First-principles data

- hexagonal GeLaRu3Si [P63/mmc]: SevenNet-l3i5 (machine-learned potential) lowest Γ-point phonon frequency excluding acoustic modes (imaginary reported as negative) -53.59 1/cm
- hexagonal CdSe2Zn [P63mc]: PET-OMat-S (machine-learned potential) lowest Γ-point phonon frequency excluding acoustic modes (imaginary reported as negative) 31.74 1/cm
- wurtzite AlP, (11-20) in-plane biaxial strain of -2.4%: WC lowest Γ-point phonon frequency excluding acoustic modes (imaginary reported as negative) 89.27 1/cm
- orthorhombic AuPb8Pd [C222]: PET-OMAD-S (machine-learned potential) lowest Γ-point phonon frequency excluding acoustic modes (imaginary reported as negative) 24.87 1/cm
- cubic S3W [Pm-3m], (111) in-plane biaxial strain of +1.2%: PET-OMAD-S (machine-learned potential) lowest Γ-point phonon frequency excluding acoustic modes (imaginary reported as negative) 32.18 1/cm
- L12 MnPt3 [Pm-3m], under 1.5 GPa pressure: GGA-PBE lowest Γ-point phonon frequency excluding acoustic modes (imaginary reported as negative) 117.7 1/cm
- NiNaF3 [Pm-3m]: GGA-PBEsol (remark: doubtful) lowest Γ-point phonon frequency excluding acoustic modes (imaginary reported as negative) 12.81 1/cm
- orthorhombic InN2Sc [Pna21]: PET-OMAD-S (machine-learned potential) lowest Γ-point phonon frequency excluding acoustic modes (imaginary reported as negative) 91.09 1/cm
- 2H-Si, [1-100] axis strained by +2.4%, remaining dimensions unchanged: CHGNet 0.3.0 (machine-learned potential) lowest Γ-point phonon frequency excluding acoustic modes (imaginary reported as negative) 135.2 1/cm
- trigonal CHfTa [P3m1]: SevenNet-l3i5 (machine-learned potential) lowest Γ-point phonon frequency excluding acoustic modes (imaginary reported as negative) 111.8 1/cm
- trigonal GaInP2 [P3m1], (0001) in-plane biaxial strain of -1.5%: GGA-PBEsol lowest Γ-point phonon frequency excluding acoustic modes (imaginary reported as negative) 43.82 1/cm
- orthorhombic La2O7Ti2 [Cmc21], (010) in-plane biaxial strain of -1.5%: SevenNet-l3i5+D3(BJ) (machine-learned potential) lowest Γ-point phonon frequency excluding acoustic modes (imaginary reported as negative) 34.83 1/cm
- hexagonal Cl3NiRb [P63/mmc]: GGA-PBE lowest Γ-point phonon frequency excluding acoustic modes (imaginary reported as negative) 32.10 1/cm
- CSi3 [P-4m2]: GGA-PBEsol lowest Γ-point phonon frequency excluding acoustic modes (imaginary reported as negative) 178.7 1/cm
- antifluorite Rb2Se [Fm-3m]: GGA-PBE lowest Γ-point phonon frequency excluding acoustic modes (imaginary reported as negative) 75.19 1/cm
- tetragonal C3Hf2Ti [I4/mmm]: GGA-PBE lowest Γ-point phonon frequency excluding acoustic modes (imaginary reported as negative) 133.3 1/cm